Simulation summary

KCu<sub>2</sub>NbSe<sub>4</sub> in Ama2
functional: a fit to the RPA's screening (on r2SCAN's bands)
inverse screening length μ: 1.21 Å⁻¹

Al<sub>2</sub>Si<sub>4</sub>O<sub>10</sub>(O<sub>2</sub>) in P-1
functional: a fit to the RPA's screening (on r2SCAN's bands)
inverse screening length μ: 1.41 Å⁻¹

MgInBr<sub>3</sub> in Pnma
functional: a fit to the RPA's screening (on r2SCAN's bands)
inverse screening length μ: 1.17 Å⁻¹

monoclinic AlNbO<sub>4</sub>
functional: a fit to the RPA's screening (on r2SCAN's bands)
inverse screening length μ: 1.39 Å⁻¹

LaBiO<sub>3</sub> in R3c
functional: a fit to the RPA's screening (on r2SCAN's bands)
inverse screening length μ: 1.32 Å⁻¹

Ag<sub>2</sub>CdSiSeS<sub>3</sub> in Cm
functional: a fit to the RPA's screening (on r2SCAN's bands)
inverse screening length μ: 1.26 Å⁻¹

ZnCN<sub>2</sub> in I-4m2
functional: a fit to the RPA's screening (on r2SCAN's bands)
inverse screening length μ: 1.34 Å⁻¹

SNAS (Sr<sub>3</sub>Al<sub>3</sub>NbSi<sub>2</sub>O<sub>14</sub>)
functional: a fit to the RPA's screening (on r2SCAN's bands)
inverse screening length μ: 1.40 Å⁻¹